Simulation summary

crystal	space group	system	method	remark	energy of defect formation with the Fermi level at the gap centre [eV]
HInO4Se	P-1	nickel-on-indium substitution, Wyckoff position 2i (0.11, 0.02, 0.19), at the chemical potential limit that most favours the defect	r²SCAN with HSE06 band edges	further charges may be stable	0.54
Mg2SnSiAs4	I-4	Sn vacancy, in the growth that favours it most	r²SCAN+rVV10 with HSE06 band edges	further charges may be stable	2.67
divanadium pentoxide	C2/m	oxygen self-interstitial, in equilibrium with the competing phases the host would decompose into	r²SCAN+rVV10 with HSE06 band edges	further charges may be stable	1.63
AZTS	I-42m	nickel-on-tin substitution, under the most favorable growth conditions for the defect	r²SCAN with HSE06 band edges	-	1.63